{"formula": "Nb1 Ni1 Si1", "sg": "P6_3mc", "xc": "HSE06", "C33 [GPa]": 304.2, "C44 [GPa]": 101.0, "Poisson's ratio νH in the Hill approximation": 0.280, "aggregate compressional wave velocity VP [km s⁻¹]": 6.710, "speed of sound (shear waves, polycrystal) [km s⁻¹]": 3.710, "Debye temperature derived from elastic moduli [K]": 515.2}